{"compound": "Al3Ni2", "space_group": "No. 164", "system": "vacancy-mediated tungsten diffusion, on Ni's site, paired with a vacancy of Ni", "method": "r2SCAN meta-GGA", "Bader charge on W at the saddle point [e]": -3.22, "magnetic moment of W at the transition state [μ_B]": 0, "relaxation volume ΔV_rel at the transition state [Å^3]": 11.8, "minimum W-Al distance at the transition state [angstrom]": 2.52, "minimum W-Ni distance at the transition state [angstrom]": 2.77}